First-principles data

* KHg₂Br₄ in P1: r2SCAN+rVV10 calculated least direct gap with spin-orbit coupling 2.57 eV